Relaxed structures from a DFT study of interstitial F at the Si core of the basal 30° Shockley partial in SiC (P63mc)

They can include metastable forms and reference structures, such as a clean host or a free molecule. Learned potentials proposed many of the starting structures, and made any amorphous part.

The defect in the dipole's cell (C448FSi448, charge -1), relaxed in r2SCAN:
897
Lattice="19.1785 -20.1684 -0.681 18.2296 20.1684 0.7312 0 0 12.3107" pbc="T T T"
Si 11.868 0.265 0.046
Si 20.813 -2.198 0.128
C 15.392 -0.33 0.084
C 17.271 -17.956 0.195
Si 20.835 -17.332 0.198
C 20.894 -5.354 0.24
Si 19.104 -4.728 0.227
C 19.046 -2.834 0.155
C 24.426 -2.801 0.178
Si 15.49 -2.219 0.192
Si 26.204 -2.13 0.175
C 15.554 -15.434 0.288
C 20.888 -15.441 0.251
Si 19.113 -14.809 0.263
C 19.142 -12.913 0.292
C 24.502 -12.926 0.315
Si 15.584 -12.29 0.326
Si 20.925 -12.289 0.293
C 15.592 -10.404 0.326
C 20.932 -10.398 0.303
Si 17.369 -9.772 0.302
Si 22.713 -9.761 0.323
C 17.361 -7.879 0.284
C 22.705 -7.862 0.316
Si 15.582 -7.261 0.298
Si 20.918 -7.243 0.283
C 15.561 -5.376 0.271
Si 13.781 -4.756 0.311
Si 24.472 -4.694 0.276
C 13.74 -2.863 0.275
Si 10.249 -2.318 0.337
C 13.807 -12.905 0.365
C 10.256 -10.39 0.426
C 26.288 -10.403 0.385
Si 12.036 -9.776 0.376
C 12.033 -7.892 0.356
Si 10.253 -7.287 0.417
Si 26.284 -7.207 0.393
C 10.249 -5.414 0.421
C 26.28 -5.298 0.358
Si 28.07 -9.765 0.452
C 28.066 -7.855 0.479
Si 8.479 -4.785 0.496
C 8.486 -2.906 0.536
C 31.672 -5.348 0.602
Si 29.891 -4.689 0.552
C 29.933 -2.789 0.619
Si 8.667 0.248 0.592
C 3.221 -2.845 0.668
Si 4.998 -2.222 0.652
Si 31.746 -2.186 0.701
C 5.075 -0.327 0.75
Si 3.326 0.313 0.779
Si 35.424 0.321 0.841
C 31.855 -0.293 0.851
C 3.427 2.203 0.876
Si 7.05 2.788 0.939
Si 30.095 0.343 0.962
C 8.847 2.115 0.99
C 30.189 2.236 1.035
Si 33.736 2.844 0.966
C 7.09 4.686 0.997
Si 5.303 5.339 0.966
Si 7.111 7.862 1.041
Si 10.698 5.298 1.123
Si 32.016 5.37 1.072
C 10.69 7.212 1.125
F 27.588 0.455 1.204
Si 28.454 2.924 1.153
C 28.482 4.801 1.16
Si 26.708 5.409 1.239
C 26.708 7.293 1.229
Si 12.472 7.854 1.207
Si 28.487 7.903 1.171
C 12.465 9.753 1.217
Si 24.927 10.397 1.227
C 24.929 12.28 1.223
C 25.005 2.25 1.301
C 12.496 4.684 1.258
C 23.182 4.75 1.317
Si 16.077 5.349 1.326
Si 21.406 5.369 1.339
C 16.052 7.245 1.283
C 21.384 7.263 1.307
Si 17.828 7.875 1.303
Si 23.155 7.894 1.282
C 17.818 9.765 1.292
C 23.149 9.776 1.264
Si 14.248 10.391 1.263
Si 19.597 10.398 1.292
C 14.253 12.291 1.284
C 19.604 12.292 1.3
Si 12.471 12.927 1.251
Si 17.828 12.915 1.31
Si 23.159 12.907 1.27
C 17.854 14.804 1.342
C 23.175 14.791 1.301
Si 16.082 15.439 1.342
Si 21.411 15.43 1.338
Si 25.093 0.348 1.403
C 14.339 2.189 1.421
C 19.703 2.216 1.423
Si 12.524 2.786 1.353
Si 17.917 2.836 1.424
Si 23.231 2.858 1.362
C 17.864 4.726 1.356
C 16.136 17.333 1.404
Si 17.924 17.964 1.42
C 23.341 -0.294 1.502
Si 19.8 0.319 1.528
C 18.008 19.859 1.498
C 18.052 -0.322 1.571
Si 14.451 0.298 1.598
C 19.933 -17.959 1.723
Si 18.166 -17.329 1.742
C 16.39 -2.846 1.73
C 21.724 -2.822 1.689
Si 18.147 -2.21 1.683
Si 23.498 -2.176 1.681
C 12.661 -0.352 1.693
C 18.216 -15.439 1.796
Si 16.445 -14.807 1.827
Si 21.792 -14.814 1.799
C 21.819 -12.916 1.83
Si 18.251 -12.29 1.836
C 18.26 -10.402 1.84
Si 20.038 -9.768 1.838
C 14.694 -7.881 1.847
C 20.03 -7.872 1.824
Si 18.247 -7.253 1.816
C 18.223 -5.365 1.779
C 23.578 -5.338 1.816
Si 16.44 -4.739 1.791
Si 21.781 -4.716 1.772
C 27.198 -2.712 1.813
Si 12.827 -2.234 1.807
C 16.472 -12.913 1.856
Si 12.923 -12.277 1.913
Si 23.606 -12.292 1.852
C 12.928 -10.397 1.906
C 23.61 -10.396 1.869
Si 14.702 -9.772 1.867
Si 25.394 -9.757 1.914
C 25.387 -7.847 1.921
Si 12.913 -7.267 1.883
Si 23.596 -7.229 1.86
C 12.893 -5.379 1.867
Si 11.113 -4.759 1.943
Si 27.189 -4.641 1.904
Si 9.364 -9.776 1.974
C 9.362 -7.898 1.962
Si 7.589 -7.277 2.022
Si 28.964 -7.219 2.036
C 7.598 -5.401 2.045
C 11.066 -2.832 1.951
C 28.974 -5.317 2.056
Si 5.838 -4.751 2.106
Si 7.665 -2.259 2.118
Si 32.582 -4.721 2.164
C 5.876 -2.856 2.165
C 32.638 -2.826 2.232
Si 2.349 -2.209 2.218
Si 29.045 -2.134 2.18
C 7.827 -0.367 2.196
Si 34.434 -2.2 2.27
C 2.422 -0.314 2.296
Si 0.669 0.319 2.319
Si 6.026 0.287 2.278
C 34.531 -0.306 2.365
Si 32.77 0.329 2.405
C 6.126 2.175 2.446
Si 4.344 2.82 2.432
C 32.845 2.22 2.499
C 4.395 4.713 2.489
C 29.277 -0.292 2.557
Si 9.78 2.728 2.62
Si 31.084 2.855 2.574
C 9.791 4.646 2.626
C 31.125 4.749 2.616
Si 8.001 5.311 2.56
C 8.008 7.222 2.586
C 27.605 2.392 2.739
Si 29.368 5.417 2.686
C 29.377 7.297 2.697
Si 9.792 7.851 2.654
C 9.787 9.755 2.681
Si 11.569 10.394 2.747
Si 25.85 2.913 2.825
C 25.821 4.794 2.797
Si 13.395 5.329 2.799
Si 24.054 5.395 2.842
C 13.375 7.231 2.761
C 18.721 7.254 2.849
C 24.041 7.283 2.819
Si 15.154 7.866 2.81
Si 20.495 7.882 2.844
Si 25.818 7.9 2.774
C 15.144 9.758 2.807
C 20.486 9.769 2.829
C 25.815 9.777 2.757
Si 16.926 10.394 2.829
Si 22.263 10.401 2.809
C 11.569 12.3 2.775
C 16.933 12.29 2.844
C 22.268 12.29 2.811
Si 15.153 12.916 2.833
Si 20.496 12.914 2.84
C 11.606 2.136 2.895
C 22.357 2.229 2.923
Si 15.239 2.824 2.948
Si 20.579 2.845 2.947
C 15.19 4.713 2.866
C 20.527 4.735 2.89
Si 18.747 5.359 2.887
C 15.181 14.807 2.865
C 20.518 14.801 2.872
Si 18.75 15.436 2.89
C 18.797 17.33 2.949
C 25.95 -0.274 2.982
Si 22.444 0.333 3.031
C 17.035 2.206 2.972
C 15.4 -0.334 3.129
C 20.692 -0.312 3.082
Si 17.147 0.31 3.085
C 19.046 -2.834 3.236
Si 20.812 -2.199 3.209
Si 27.624 0.556 3.177
C 17.272 -17.956 3.272
Si 20.837 -17.333 3.274
C 20.889 -15.442 3.328
Si 19.113 -14.809 3.339
C 15.562 -5.376 3.345
C 20.893 -5.355 3.319
Si 19.103 -4.728 3.306
C 13.741 -2.867 3.332
C 24.429 -2.799 3.258
Si 15.49 -2.223 3.257
Si 26.21 -2.117 3.274
Si 11.79 0.255 3.294
C 15.553 -15.434 3.365
C 13.806 -12.903 3.442
C 19.142 -12.913 3.37
C 24.5 -12.923 3.393
Si 15.584 -12.289 3.402
Si 20.925 -12.289 3.37
C 15.593 -10.403 3.4
C 20.932 -10.398 3.38
Si 17.369 -9.772 3.379
Si 22.714 -9.762 3.402
C 12.033 -7.892 3.433
C 17.362 -7.879 3.36
C 22.704 -7.863 3.395
Si 15.583 -7.261 3.375
Si 20.918 -7.244 3.361
C 26.281 -5.296 3.435
Si 13.782 -4.758 3.383
Si 24.473 -4.691 3.354
C 10.257 -10.389 3.504
C 26.288 -10.403 3.463
Si 12.037 -9.775 3.452
Si 28.07 -9.765 3.529
Si 10.253 -7.288 3.485
Si 26.285 -7.205 3.469
C 10.248 -5.416 3.492
C 28.066 -7.855 3.556
Si 8.476 -4.791 3.585
Si 29.899 -4.703 3.632
C 8.474 -2.917 3.647
Si 10.228 -2.317 3.598
C 31.678 -5.356 3.679
C 3.222 -2.844 3.739
C 29.953 -2.821 3.704
Si 5 -2.222 3.721
Si 31.761 -2.19 3.783
C 5.084 -0.327 3.793
Si 3.33 0.312 3.836
Si 8.593 0.263 3.842
C 31.921 -0.299 3.947
Si 35.426 0.321 3.92
Si 30.177 0.333 4.047
C 3.429 2.202 3.95
Si 7.036 2.803 4.024
Si 33.738 2.844 4.043
Si 5.299 5.344 4.044
C 8.812 2.139 4.086
C 30.211 2.241 4.124
C 7.082 4.696 4.076
Si 32.016 5.372 4.149
Si 7.111 7.862 4.119
C 10.217 -0.507 4.159
Si 28.48 2.976 4.238
C 28.499 4.84 4.246
Si 10.699 5.298 4.197
C 10.69 7.212 4.201
Si 28.488 7.903 4.249
C 12.502 4.688 4.329
Si 26.713 5.416 4.317
C 26.709 7.299 4.307
Si 12.473 7.853 4.284
C 12.465 9.753 4.295
C 23.15 9.777 4.342
Si 14.249 10.389 4.34
Si 24.927 10.398 4.304
C 24.929 12.281 4.299
Si 12.474 12.922 4.329
Si 23.159 12.908 4.345
C 24.991 2.249 4.39
Si 12.537 2.796 4.424
Si 23.226 2.861 4.444
C 17.863 4.724 4.434
C 23.18 4.753 4.396
Si 16.076 5.348 4.404
Si 21.406 5.371 4.417
C 16.051 7.244 4.361
C 21.383 7.264 4.385
Si 17.828 7.875 4.381
Si 23.155 7.895 4.36
C 17.818 9.764 4.37
Si 19.597 10.398 4.37
C 14.255 12.288 4.362
C 19.604 12.291 4.378
Si 17.828 12.914 4.388
C 17.855 14.804 4.42
C 23.175 14.792 4.374
Si 16.082 15.438 4.42
Si 21.411 15.431 4.414
Si 25.061 0.341 4.502
C 14.355 2.191 4.492
C 19.702 2.215 4.501
Si 17.915 2.834 4.501
C 16.137 17.333 4.482
Si 17.924 17.964 4.498
C 23.319 -0.297 4.588
Si 19.795 0.319 4.608
C 18.008 19.859 4.577
C 12.845 -0.367 4.749
C 18.037 -0.32 4.651
Si 14.535 0.297 4.66
C 19.936 -17.96 4.8
Si 18.168 -17.33 4.82
C 16.38 -2.842 4.809
C 21.724 -2.824 4.768
Si 18.141 -2.209 4.761
Si 23.497 -2.176 4.76
C 18.217 -15.44 4.874
Si 16.446 -14.806 4.904
Si 21.789 -14.811 4.878
C 16.471 -12.911 4.934
C 21.817 -12.914 4.908
Si 18.251 -12.29 4.913
Si 23.606 -12.292 4.93
C 18.259 -10.401 4.918
C 23.61 -10.396 4.948
Si 14.708 -9.776 4.945
Si 20.038 -9.767 4.916
C 14.706 -7.893 4.924
C 20.029 -7.872 4.902
Si 18.246 -7.252 4.893
Si 23.597 -7.228 4.937
C 12.927 -5.418 4.944
C 18.22 -5.364 4.857
C 23.579 -5.336 4.894
Si 16.435 -4.737 4.87
Si 21.781 -4.716 4.85
C 27.211 -2.725 4.892
Si 12.872 -2.261 4.88
Si 12.926 -12.272 4.992
C 12.93 -10.393 4.984
Si 25.394 -9.757 4.992
C 9.365 -7.89 5.04
C 25.388 -7.846 4.998
Si 12.93 -7.287 4.96
Si 11.153 -4.838 5.018
Si 27.193 -4.649 4.981
C 11.166 -3.009 5.02
Si 9.366 -9.772 5.052
Si 7.588 -7.279 5.101
Si 28.965 -7.224 5.115
C 7.59 -5.405 5.125
C 28.976 -5.326 5.135
Si 5.829 -4.757 5.184
Si 32.585 -4.725 5.243
C 5.844 -2.87 5.244
Si 7.602 -2.251 5.199
Si 29.06 -2.156 5.238
C 32.646 -2.832 5.314
Si 2.356 -2.209 5.296
C 7.615 -0.357 5.296
Si 34.439 -2.201 5.351
C 2.442 -0.313 5.372
Si 0.678 0.317 5.397
Si 5.929 0.303 5.37
C 34.548 -0.307 5.453
Si 32.795 0.329 5.492
C 6.101 2.189 5.526
Si 4.333 2.832 5.512
C 29.294 -0.306 5.575
Si 27.631 0.56 5.625
C 32.857 2.222 5.582
C 4.388 4.721 5.567
Si 8.002 5.311 5.637
Si 9.799 2.741 5.687
Si 31.097 2.862 5.653
C 9.796 4.653 5.703
C 31.131 4.755 5.697
C 8.008 7.222 5.663
Si 9.793 7.85 5.731
C 27.611 2.416 5.787
Si 29.376 5.43 5.771
C 13.373 7.228 5.839
C 29.381 7.307 5.78
C 9.787 9.755 5.758
C 25.816 9.78 5.835
Si 11.57 10.393 5.825
C 10.243 -0.516 5.899
Si 25.851 2.92 5.895
C 15.188 4.713 5.947
C 25.824 4.798 5.873
Si 13.393 5.326 5.88
Si 24.055 5.397 5.919
C 18.721 7.255 5.926
C 24.042 7.285 5.896
Si 15.154 7.865 5.888
Si 20.495 7.883 5.922
Si 25.819 7.903 5.852
C 15.144 9.757 5.885
C 20.486 9.77 5.907
Si 16.926 10.393 5.907
Si 22.263 10.402 5.886
C 11.57 12.298 5.852
C 16.934 12.289 5.921
C 22.269 12.292 5.889
Si 15.154 12.914 5.911
Si 20.497 12.914 5.917
C 15.183 14.805 5.944
C 20.52 14.802 5.949
C 25.979 -0.279 6.02
C 11.637 2.154 5.955
C 22.354 2.23 6.002
Si 15.234 2.823 6.028
Si 20.578 2.846 6.025
C 20.526 4.736 5.967
Si 18.746 5.36 5.965
Si 18.751 15.436 5.968
C 18.801 17.331 6.027
Si 22.446 0.334 6.114
C 17.032 2.206 6.053
C 15.391 -0.33 6.239
C 20.694 -0.311 6.163
Si 11.867 0.265 6.201
Si 17.141 0.311 6.182
C 19.046 -2.834 6.312
C 24.436 -2.795 6.333
Si 15.489 -2.219 6.347
Si 20.813 -2.198 6.286
Si 26.22 -2.116 6.342
C 17.277 -17.957 6.353
Si 20.835 -17.333 6.354
C 15.557 -15.433 6.445
C 20.888 -15.442 6.407
Si 19.113 -14.809 6.418
C 19.141 -12.913 6.448
Si 20.925 -12.289 6.448
C 17.362 -7.879 6.439
Si 20.918 -7.243 6.439
C 15.561 -5.375 6.426
C 20.894 -5.354 6.397
Si 19.104 -4.728 6.383
Si 24.475 -4.689 6.431
C 13.74 -2.863 6.43
C 13.808 -12.901 6.521
C 24.501 -12.926 6.47
Si 15.585 -12.288 6.482
C 15.594 -10.403 6.481
C 20.932 -10.398 6.458
C 26.287 -10.403 6.54
Si 12.037 -9.774 6.531
Si 17.369 -9.772 6.458
Si 22.713 -9.761 6.479
C 12.033 -7.891 6.512
C 22.705 -7.862 6.472
Si 15.582 -7.261 6.454
Si 26.285 -7.207 6.547
C 26.282 -5.298 6.513
Si 13.781 -4.756 6.466
Si 10.249 -2.318 6.492
C 10.257 -10.387 6.583
Si 28.07 -9.767 6.607
C 28.066 -7.857 6.634
Si 10.253 -7.286 6.573
C 10.249 -5.413 6.577
Si 8.479 -4.785 6.651
Si 29.899 -4.705 6.707
C 8.486 -2.906 6.691
Si 8.667 0.248 6.747
C 31.678 -5.357 6.757
C 3.221 -2.845 6.824
C 29.953 -2.819 6.777
Si 4.998 -2.222 6.807
Si 31.76 -2.188 6.857
C 5.075 -0.327 6.905
Si 3.326 0.312 6.935
C 31.902 -0.296 7.014
Si 35.433 0.32 7.002
C 3.426 2.203 7.031
Si 30.144 0.337 7.093
C 8.847 2.115 7.145
Si 7.05 2.788 7.094
Si 33.744 2.845 7.123
Si 5.303 5.339 7.121
C 30.21 2.24 7.192
C 7.09 4.685 7.152
Si 32.02 5.375 7.228
Si 7.111 7.862 7.197
Si 28.477 2.953 7.304
C 28.497 4.828 7.32
Si 10.698 5.298 7.278
C 10.689 7.212 7.28
Si 28.489 7.907 7.328
C 12.496 4.684 7.413
Si 26.716 5.416 7.391
C 16.052 7.245 7.439
C 26.711 7.299 7.385
Si 12.472 7.853 7.362
Si 23.155 7.895 7.437
C 12.465 9.752 7.373
C 17.818 9.764 7.448
C 23.15 9.776 7.42
Si 14.249 10.389 7.418
Si 19.597 10.398 7.447
Si 24.927 10.398 7.382
C 14.255 12.288 7.439
C 24.929 12.281 7.378
Si 12.474 12.921 7.406
Si 23.159 12.907 7.425
C 25.003 2.255 7.462
Si 12.523 2.786 7.508
Si 23.23 2.86 7.519
C 17.863 4.726 7.511
C 23.182 4.752 7.473
Si 16.077 5.349 7.482
Si 21.406 5.37 7.494
C 21.384 7.264 7.463
Si 17.828 7.875 7.459
C 19.605 12.292 7.455
Si 17.829 12.914 7.465
C 17.855 14.804 7.497
C 23.174 14.791 7.457
Si 16.083 15.438 7.498
Si 21.41 15.43 7.494
Si 25.128 0.356 7.567
C 14.339 2.19 7.576
C 19.699 2.216 7.577
Si 17.915 2.837 7.578
C 16.139 17.332 7.562
Si 17.926 17.964 7.577
C 18.048 -0.322 7.725
C 23.357 -0.288 7.662
Si 19.795 0.32 7.683
C 18.014 19.859 7.656
C 21.729 -2.819 7.845
Si 18.146 -2.21 7.838
Si 23.507 -2.17 7.835
C 12.66 -0.352 7.848
Si 14.45 0.298 7.753
C 19.934 -17.959 7.88
Si 18.168 -17.329 7.9
C 18.223 -5.365 7.934
Si 16.44 -4.739 7.947
Si 21.783 -4.714 7.927
C 16.389 -2.847 7.886
C 18.217 -15.439 7.953
Si 16.446 -14.806 7.983
Si 21.792 -14.815 7.955
C 16.472 -12.912 8.012
C 21.819 -12.916 7.985
Si 18.251 -12.29 7.992
Si 23.606 -12.292 8.007
C 18.26 -10.402 7.996
C 23.61 -10.396 8.024
Si 14.703 -9.771 8.023
Si 20.038 -9.767 7.994
C 14.695 -7.88 8.002
C 20.029 -7.872 7.979
Si 12.913 -7.267 8.039
Si 18.247 -7.253 7.971
Si 23.597 -7.228 8.015
C 12.893 -5.379 8.022
C 23.581 -5.335 7.971
C 27.209 -2.72 7.969
Si 12.827 -2.234 7.962
Si 12.925 -12.274 8.07
C 12.929 -10.395 8.062
Si 9.364 -9.775 8.13
Si 25.394 -9.758 8.069
C 9.362 -7.898 8.117
C 25.387 -7.847 8.075
Si 11.113 -4.759 8.099
Si 27.191 -4.648 8.058
C 11.066 -2.832 8.106
Si 7.589 -7.277 8.177
Si 28.964 -7.224 8.192
C 7.598 -5.401 8.201
C 28.975 -5.324 8.211
Si 5.838 -4.751 8.261
Si 32.584 -4.723 8.32
C 5.876 -2.856 8.32
Si 7.665 -2.259 8.273
Si 29.05 -2.154 8.302
C 32.642 -2.829 8.392
Si 2.349 -2.209 8.374
Si 34.437 -2.201 8.429
C 7.827 -0.367 8.351
Si 6.026 0.287 8.434
C 2.424 -0.314 8.453
C 34.538 -0.306 8.529
Si 0.67 0.319 8.477
Si 27.616 0.562 8.454
C 29.266 -0.295 8.615
Si 32.779 0.329 8.564
C 6.126 2.175 8.601
Si 4.344 2.82 8.587
C 4.395 4.713 8.644
C 32.854 2.221 8.657
Si 31.097 2.861 8.723
Si 8 5.311 8.716
C 8.008 7.222 8.741
Si 9.78 2.728 8.775
C 9.791 4.646 8.781
C 31.131 4.754 8.772
Si 29.374 5.425 8.844
Si 9.792 7.851 8.809
C 9.787 9.755 8.836
C 27.617 2.388 8.863
C 25.827 4.796 8.949
C 13.375 7.23 8.916
C 29.38 7.303 8.858
Si 25.819 7.901 8.93
C 25.815 9.778 8.913
Si 11.569 10.393 8.902
C 11.57 12.298 8.93
Si 25.855 2.92 8.971
C 15.189 4.713 9.022
C 20.525 4.736 9.045
Si 13.395 5.329 8.954
Si 18.745 5.36 9.042
Si 24.056 5.396 8.995
C 18.72 7.255 9.004
C 24.043 7.283 8.974
Si 15.154 7.865 8.966
Si 20.494 7.883 8.999
C 15.144 9.758 8.963
C 20.486 9.77 8.984
Si 16.926 10.393 8.985
Si 22.263 10.401 8.964
C 16.933 12.29 8.999
C 22.268 12.29 8.967
Si 15.154 12.915 8.988
Si 20.496 12.914 8.995
C 15.182 14.805 9.022
C 20.518 14.801 9.027
Si 18.75 15.435 9.046
C 26.027 -0.259 9.135
C 11.606 2.136 9.051
C 17.034 2.206 9.127
C 22.348 2.231 9.074
Si 15.238 2.824 9.103
Si 20.574 2.847 9.1
C 18.798 17.329 9.106
C 20.687 -0.311 9.233
Si 17.145 0.31 9.24
Si 22.436 0.334 9.175
C 15.399 -0.334 9.285
C 17.272 -17.957 9.431
Si 20.837 -17.333 9.43
C 19.046 -2.834 9.391
C 24.441 -2.789 9.41
Si 15.489 -2.223 9.412
Si 20.812 -2.197 9.361
Si 26.229 -2.11 9.426
Si 11.79 0.255 9.449
C 15.554 -15.434 9.523
C 20.889 -15.442 9.484
Si 19.114 -14.809 9.495
C 19.142 -12.913 9.525
C 24.5 -12.923 9.548
Si 20.925 -12.289 9.525
C 20.932 -10.398 9.536
Si 17.369 -9.772 9.535
C 17.361 -7.88 9.515
C 22.705 -7.862 9.55
Si 15.582 -7.261 9.531
Si 20.918 -7.243 9.516
C 15.562 -5.376 9.501
C 20.894 -5.354 9.473
Si 13.782 -4.758 9.539
Si 19.104 -4.728 9.461
Si 24.477 -4.687 9.507
C 13.74 -2.867 9.487
C 13.807 -12.903 9.6
Si 15.584 -12.289 9.558
C 15.593 -10.404 9.556
C 26.288 -10.403 9.618
Si 12.037 -9.775 9.608
Si 22.714 -9.762 9.557
C 12.033 -7.892 9.589
Si 10.253 -7.288 9.641
Si 26.284 -7.208 9.624
C 10.248 -5.416 9.647
C 26.281 -5.3 9.588
C 10.257 -10.389 9.661
Si 28.07 -9.766 9.685
C 28.066 -7.856 9.712
Si 8.476 -4.791 9.74
C 31.675 -5.353 9.834
Si 29.895 -4.7 9.782
C 8.474 -2.917 9.802
C 29.942 -2.809 9.849
Si 10.228 -2.317 9.753
C 3.222 -2.845 9.895
Si 5 -2.222 9.876
Si 31.751 -2.186 9.934
C 5.085 -0.327 9.949
Si 3.331 0.312 9.992
Si 8.593 0.263 9.997
C 31.875 -0.293 10.087
Si 30.117 0.349 10.14
Si 35.425 0.321 10.08
C 3.43 2.202 10.106
C 8.812 2.139 10.241
Si 7.036 2.803 10.179
Si 33.738 2.844 10.201
C 7.082 4.696 10.232
Si 5.299 5.344 10.2
C 10.217 -0.507 10.315
C 30.209 2.243 10.263
Si 32.017 5.372 10.306
Si 7.111 7.862 10.274
Si 28.482 2.954 10.362
C 28.495 4.823 10.395
Si 10.699 5.298 10.352
C 10.69 7.212 10.356
Si 12.473 7.853 10.439
Si 28.489 7.904 10.406
C 24.981 2.257 10.526
C 12.502 4.688 10.485
C 23.178 4.755 10.548
Si 26.715 5.414 10.468
C 16.051 7.245 10.517
C 21.383 7.265 10.54
C 26.71 7.297 10.463
Si 17.828 7.875 10.537
Si 23.155 7.894 10.514
C 12.465 9.752 10.45
C 17.818 9.764 10.526
C 23.15 9.776 10.498
Si 14.249 10.39 10.496
Si 19.597 10.398 10.525
Si 24.927 10.398 10.459
C 14.254 12.289 10.517
C 19.604 12.291 10.534
C 24.929 12.281 10.455
Si 12.473 12.923 10.484
Si 17.828 12.914 10.543
Si 23.159 12.908 10.501
C 23.175 14.792 10.53
Si 25.052 0.356 10.604
C 14.355 2.191 10.648
Si 12.537 2.796 10.58
Si 23.217 2.865 10.59
C 17.862 4.725 10.589
Si 16.076 5.348 10.56
Si 21.404 5.372 10.571
C 17.854 14.804 10.576
Si 16.082 15.438 10.576
Si 21.411 15.431 10.569
C 16.136 17.333 10.641
C 23.316 -0.294 10.72
C 19.7 2.215 10.656
Si 17.914 2.834 10.657
Si 17.924 17.964 10.656
C 18.008 19.859 10.737
C 18.035 -0.32 10.805
Si 14.534 0.297 10.816
Si 19.793 0.319 10.76
C 21.725 -2.823 10.92
Si 18.141 -2.209 10.916
Si 23.498 -2.173 10.907
C 12.845 -0.367 10.905
C 19.936 -17.96 10.957
Si 18.168 -17.33 10.977
C 18.218 -15.439 11.03
Si 21.789 -14.811 11.033
Si 18.245 -7.252 11.049
C 18.22 -5.364 11.012
C 23.58 -5.335 11.046
Si 16.435 -4.738 11.025
Si 21.782 -4.716 11.004
C 16.38 -2.843 10.964
C 27.202 -2.738 11.043
Si 12.872 -2.261 11.036
Si 16.446 -14.806 11.061
C 16.472 -12.912 11.09
C 21.818 -12.913 11.063
Si 12.923 -12.277 11.148
Si 18.251 -12.29 11.069
Si 23.606 -12.292 11.085
C 12.928 -10.397 11.14
C 18.259 -10.402 11.073
C 23.61 -10.396 11.103
Si 14.707 -9.778 11.1
Si 20.038 -9.767 11.071
Si 25.394 -9.757 11.147
C 14.705 -7.894 11.08
C 20.029 -7.872 11.057
Si 12.93 -7.287 11.116
Si 23.597 -7.228 11.091
C 12.927 -5.419 11.099
Si 27.189 -4.656 11.135
Si 9.365 -9.772 11.208
C 9.364 -7.89 11.195
C 25.388 -7.847 11.153
Si 11.153 -4.838 11.173
C 11.166 -3.009 11.175
Si 7.588 -7.279 11.256
Si 28.965 -7.222 11.27
C 7.59 -5.405 11.281
C 28.975 -5.321 11.289
Si 5.829 -4.757 11.34
Si 32.581 -4.72 11.397
C 5.844 -2.87 11.4
Si 7.602 -2.251 11.355
Si 29.029 -2.157 11.372
C 32.636 -2.826 11.468
Si 2.356 -2.209 11.451
Si 34.432 -2.2 11.505
C 7.615 -0.358 11.452
C 2.442 -0.313 11.528
Si 5.929 0.303 11.525
C 29.188 -0.275 11.634
C 34.524 -0.306 11.605
Si 0.678 0.318 11.553
Si 32.762 0.33 11.639
C 6.102 2.189 11.682
C 32.845 2.22 11.736
Si 4.334 2.832 11.667
C 4.389 4.721 11.723
Si 9.799 2.741 11.843
Si 31.086 2.855 11.803
Si 8.002 5.311 11.792
C 8.008 7.222 11.819
Si 27.558 0.535 11.886
C 27.593 2.37 11.882
C 9.796 4.653 11.858
C 31.126 4.748 11.851
Si 29.369 5.414 11.924
C 29.378 7.295 11.936
Si 9.793 7.85 11.887
C 9.787 9.755 11.914
Si 25.833 2.919 12.034
C 25.822 4.793 12.024
Si 13.393 5.326 12.035
C 13.373 7.229 11.995
Si 15.154 7.865 12.044
Si 25.819 7.901 12.008
C 15.143 9.758 12.041
C 25.816 9.779 11.991
Si 11.569 10.394 11.98
Si 22.263 10.401 12.041
C 11.57 12.3 12.008
C 22.269 12.291 12.044
C 10.244 -0.516 12.055
C 25.908 -0.297 12.102
C 11.637 2.154 12.11
C 15.188 4.713 12.102
C 20.526 4.736 12.122
Si 18.746 5.36 12.12
Si 24.052 5.396 12.072
C 18.721 7.255 12.082
C 24.042 7.283 12.051
Si 20.495 7.883 12.077
C 20.486 9.77 12.062
Si 16.926 10.394 12.062
C 16.932 12.29 12.077
Si 15.152 12.916 12.066
Si 20.497 12.914 12.073
C 15.179 14.807 12.099
C 20.52 14.802 12.105
Si 18.751 15.436 12.124
C 17.033 2.206 12.209
C 22.355 2.23 12.154
Si 15.235 2.823 12.184
Si 20.578 2.846 12.18
C 18.802 17.33 12.183
C 20.694 -0.312 12.313
Si 17.142 0.311 12.338
Si 22.444 0.334 12.258
